DFT (r2SCAN) run on Cr3ReO8 (P2/m) finished: density = 6.51 g/cm³, cohesive energy = 5.49 eV/atom, states at Fermi level = 0.253 per eV per atom
r2SCAN+U+rVV10 run on tetragonal Cr2VF6 (P42/mnm, no. 136) finished: theoretical least direct gap = 1.56 eV